Formula & Case & Functional & Remark & Electronic energy of the product complex relative to the separated reactants [kJ/mol] \\
\hline
the aqueous cleavage of the Ge-Sn bond of Ge(OH)3-SnH3 (a cluster model of GeSn) by water & 3 further explicit waters, in pure water, associative path & ωB97M-V/SMD//B3LYP-D4 & this method missed its lab check & -13.9 \\
aqueous-phase scission of the silicon–germanium bond in SiH2(OH)-Ge(SiH3)3 (a molecular model for SiGe) by the F⁻ ion & 3 further explicit waters, etchant at 1 mol/L, associative path & ωB97M-V/SMD//B3LYP-D4 & this method missed its lab check & -104.0 \\
the aqueous cleavage of the Si-N bond of Si(OH)3-N(SiH3)2 (a cluster model of silicon nitride) by HO2⁻ (keeping its O-O bond) & 3 further explicit waters, etchant at 1 mol/L, associative path & ωB97M-V/SMD//B3LYP-D4 & this method missed its lab check & -82.9 \\
the aqueous cleavage of the Si-N bond of Si(NH2)3-NHSiH3 (a cluster model of silicon nitride) by H3PO4 with H3O⁺ & 3 further explicit waters, etchant at 1 mol/L, its parts already together, associative path & ωB97M-V/SMD//B3LYP-D4 & this method missed its lab check & -217.8 \\
the aqueous cleavage of the Si-O bond of SiF3-OSi(OH)3 (a cluster model of SiO2) by HCl & 3 further explicit waters, etchant at 1 mol/L, its parts already together, associative path & ωB97M-V/SMD//B3LYP-D4 & this method missed its lab check & -13.3 \\
breaking of the Zr-O bond in a cluster model of ZrO2, Zr(OH)2F-OZr(OH)3, on reaction with HF2⁻ in the aqueous phase & 3 further explicit waters, etchant at 1 mol/L, a path on which the metal first binds the new group & ωB97M-V/SMD//B3LYP-D4 & this method missed its lab check; includes the metal's uptake of water; the metal may hold too few waters; forms with a further bridge, which can be much lower, were left out & -217.3 \\
the aqueous cleavage of the Si-Si bond of SiH2(OH)-SiH3 (a cluster model of silicon) by HF & 3 further explicit waters, etchant at 1 mol/L, associative path & ωB97M-V/SMD//B3LYP-D4 & this method missed its lab check & -146.6 \\
aqueous cleavage of the Si-O bond of Si(CH2SiH3)(OH)2-OSiH3 (a cluster model of a low-k film or a silane's monolayer) by HF2⁻ & 3 further explicit waters, etchant at 1 mol/L, associative path & ωB97M-V/SMD//B3LYP-D4 & this method missed its lab check & -53.4 \\